Compound & Symmetry & Case & Method & Remark & Defect formation energy [eV] \\
\hline
Ba4Ni & Fdd2 & neutral O interstitial, 30-atom cell, Ni-rich & optPBE-vdW & doubtful: it includes the strain energy of another functional's geometry & -4.16 \\
Sr2AgCu3Sb4 & #115 & neutral Cu-site vacancy (5-fold site), 30-atom host supercell, chemical potentials taken from the elemental phases & r2SCAN meta-GGA & - & 0.25 \\
Mg3CdZn3O7 & R3m & neutral Mg vacancy (site 1 of 3), 42-atom cell, from the pure elements & MACE-MPA-0 (machine-learned potential) & - & 7.04 \\
Mn7Fe & Fm-3m & neutral Fe vacancy, 32-atom cell, Mn-rich & DFT (PBEsol) & - & 2.80 \\
CsPdTe & #12 & neutral Pd-site vacancy, 36-atom host supercell, chemical potentials taken from the elemental phases & AM05 & doubtful: it includes the strain energy of another functional's geometry & 0.50 \\
PbPdF4 & #140 & neutral interstitial Pd, 24-atom host supercell, chemical potentials taken from the elemental phases & HSE06 hybrid DFT & - & 2.21 \\
ordered K0.5Na0.5SnCl3 & #146 & neutral interstitial Sn, 30-atom host supercell, chemical potentials taken from the elemental phases & vdW-DF3-opt2 & - & 1.29 \\
MgPb3S3Se & #1 & neutral Pb-site vacancy (site 2 of 3), 32-atom host supercell, chemical potentials taken from the elemental phases & r2SCAN meta-GGA & - & 2.52 \\